Formula & Symmetry & Case & Theory & Remark & Result \\
\hline
rhombohedral Sb2Te3 & R-3m & Si substituting for Te (3-fold site), 16.7% Si & r²SCAN+rVV10 & - & calculated gap between filled and empty levels 0.000 eV \\
ScInW2O8 & No. 164 & V_W (q = 0) defect, cell size N_atoms = 36 & HSEsol+SOC & - & calculated widest gap near the Fermi level 4.339 eV; calculated gap between filled and empty levels 4.339 eV \\
Hf3Pt2NiAl3 & P-62m & (10-10) surface, 6.1 Å film & HSE06 hybrid DFT & - & calculated band gap 0.00 eV \\
Zr10FeSb5 & C2 & neutral Sb vacancy (next to 2 Fe and 8 Zr), 32-atom cell & HSE06 hybrid DFT & - & density of states within about 0.4 eV of the Fermi level 0.645 states/eV per atom; spin polarisation near the Fermi level 0.56 %; largest spin moment on one atom 3.205 μB \\
KMgCl3 & No. 127 & V_K (q = 0) defect, 40-atom simulation cell, with respect to the elemental phases & DFT (PBEsol) & - & formation energy 5.26 eV \\
Sb4SeTe5 & R3m & As substituting for Se, 1 in 4 & DFT-LDA & - & substitution energy 0.61 eV \\
Ta5RhPt4 (101) surface & No. 123 & 11.1 Å thick film & DFT (PBEsol) & - & surface energy 3.05 J/m2 \\
double perovskite Ba2YOsO6 & - & Hf_Y defect, 1/4 substitution & r2SCAN meta-GGA & not the ground state & lattice constant a 8.327 Å; mean distance from the doped site to its 6 nearest neighbours 2.113 Å; change in volume per atom -1.739 % \\
Mg6CuZn & No. 139 & - & DFT (PBEsol) & - & density of states within about 0.2 eV of the Fermi level 0.375 states/eV per atom; shear modulus (Hill average) 18.53 GPa; Young's modulus (Hill average) 49.02 GPa; elastic constant C11 84.89 GPa; elastic constant C12 15.65 GPa; elastic constant C13 42.33 GPa \\
CoNi2Si6 & C2/m & (100) surface, 7.6 Å film & DFT (PBEsol) & - & work function 4.96 eV \\
SrRh2As2 (001) surface & No. 14 & 16.7 Å thick film & HSE12s & - & work function 4.30 eV \\
Zr2TaSnSe8 & No. 6 & nanosheet, 1L & rVV10 & - & density of states within about 0.2 eV of the Fermi level 0.278 states/eV per atom \\
Ag2AlGaS2Te2 & No. 5 & - & PET-OMat-S (machine-learned potential) & - & formation energy -0.45 eV/atom \\
Au5Cu2 & C2/c & (001) surface, 10.9 Å film & HSE03 & doubtful: it includes the strain energy of another functional's geometry & surface energy 0.98 J/m2 \\
Ca6Sn2O & No. 225 & V_O (q = 0) defect, cell size N_atoms = 36 & DFT (PBEsol) & - & calculated gap between filled and empty levels 0.045 eV \\
Mn3TeO8 & No. 3 & Li_i (q = 0) defect, 24-atom simulation cell, with respect to the elemental phases & HSE06 hybrid DFT & doubtful: it includes the strain energy of another functional's geometry & formation energy -2.83 eV \\